First-principles data

crystal & symmetry & method & remark & result \\
\hline
magnesium indium sulfide (MgIn$_{2}$S$_{4}$) & P$\bar{4}$2m & LMBJ & doubtful & hole effective mass (harmonic mean over directions) 0.976 m0 \\
ordered Cs$_{1.5}$Rb$_{0.5}$Se & P$\bar{4}$m2 & r²SCAN & - & hole effective mass (harmonic mean over directions) 2.162 m0 \\
lithium orthoniobate (Li$_{3}$NbO$_{4}$) & Imm2 & r²SCAN & doubtful & hole effective mass (harmonic mean over directions) 3.213 m0 \\
ordered In$_{0.5}$Ga$_{0.5}$S$_{0.75}$Se$_{0.25}$ & P3m1 & rVV10 & - & hole effective mass (harmonic mean over directions) 0.311 m0; VRH shear modulus G 16.09 GPa; Young's modulus (Voigt–Reuss–Hill average) 41.26 GPa; C11 79.00 GPa; C12 24.94 GPa \\
LiTaNb2O8 & Cm & r2SCAN+D3(BJ)-ATM & doubtful & hole effective mass (harmonic mean over directions) 3.788 m0 \\
RbAlSi & P$\bar{6}$m2 & TASK & doubtful & hole effective mass (harmonic mean over directions) 0.286 m0 \\
ordered NaInSi$_{0.5}$Ge$_{1.5}$O$_{6}$ & P1 & PBEsol & - & hole effective mass (harmonic mean over directions) 2.803 m0; VRH shear modulus G 41.60 GPa; Young's modulus (Voigt–Reuss–Hill average) 107.3 GPa; Poisson's ratio (Voigt–Reuss–Hill average) 0.290; speed of sound (longitudinal, polycrystalline) 5.423 km/s \\
SbTeSe & C2/m & r²SCAN & doubtful: the gap is so narrow that the bands may be inverted & hole effective mass (harmonic mean over directions) 0.358 m0 \\
CsLuS$_{2}$O$_{8}$ & P$\bar{3}$m1 & EV93 & doubtful & hole effective mass (harmonic mean over directions) 5.181 m0 \\
KSrHgSb & F$\bar{4}$3m & PBEsol & - & hole effective mass (harmonic mean over directions) 0.350 m0; VRH shear modulus G 19.59 GPa; Young's modulus (Voigt–Reuss–Hill average) 47.70 GPa; C11 50.96 GPa; C12 16.69 GPa \\
Li$_{2}$AcAlTeSe$_{2}$S & P1 & r²SCAN & - & hole effective mass (harmonic mean over directions) 0.662 m0; highest zone-center phonon frequency of the computed cell 432.6 1/cm; ΔH$_{mix}$ relative to Li$_{2}$AcAlSe$_{3}$S (Cm) and Li$_{2}$AcAlTe$_{3}$S (Cm) 9.271 meV/atom \\
Pb$_{2}$Zn$_{3}$Se$_{3}$Te$_{2}$ & R3m & PBEsol & doubtful: the gap is so narrow that the bands may be inverted & hole effective mass (harmonic mean over directions) 0.332 m0 \\
Tl$_{2}$AlH$_{5}$ & P4/mmm & PBEsol & doubtful & hole effective mass (harmonic mean over directions) 0.323 m0 \\
ordered NaIn$_{2}$I$_{1.5}$Cl$_{1.5}$ & C2 & mTASK & - & hole effective mass (harmonic mean over directions) 0.601 m0 \\
CuAgCdGeS$_{2}$Te$_{2}$ & C2 & mBJ & doubtful & hole effective mass (harmonic mean over directions) 0.618 m0 \\
InScAlN$_{3}$ & C2/m & PBEsol & doubtful & hole effective mass (harmonic mean over directions) 0.545 m0 \\